DFT results

SrMg3(P2O7)2 (P21/c, no. 14) by r2SCAN → specific heat at constant volume at 298 K 0.695 J/(g K)
LiSrN (P42/mmc) by r2SCAN → specific heat at constant volume at 298 K 0.572 J/(g K)
Ca2ZnBiAs (P21/m) by r2SCAN+rVV10 → specific heat at constant volume at 298 K 0.279 J/(g K)
YSc2In3Se6 (C2/m, no. 12) by r2SCAN+rVV10 → specific heat at constant volume at 298 K 0.290 J/(g K)
K2HgSnSe4 (I-42m, no. 121) by r2SCAN+rVV10 → specific heat at constant volume at 298 K 0.271 J/(g K)
Cu2InGaTe2Se2 (C2, no. 5) by r2SCAN+rVV10 → specific heat at constant volume at 298 K 0.264 J/(g K)
Ge3AsP2 (C2/m, no. 12) by r2SCAN+rVV10 → specific heat at constant volume at 298 K 0.378 J/(g K)
RbDy2CuSe4 (Cmcm, no. 63) by r2SCAN+rVV10 → specific heat at constant volume at 298 K 0.244 J/(g K)
Ni3(PO4)2·8H2O (C2/m, no. 12) by r2SCAN+U+rVV10 → specific heat at constant volume at 298 K 0.897 J/(g K)
Cs2CoO3 (Cmce, no. 64) by r2SCAN+U → specific heat at constant volume at 298 K 0.343 J/(g K)
Ba3Co2RuO9 (Cm, no. 8) by r2SCAN+U → specific heat at constant volume at 298 K 0.383 J/(g K)
In2Te3 (I41md) by r2SCAN+rVV10 → specific heat at constant volume at 298 K 0.198 J/(g K)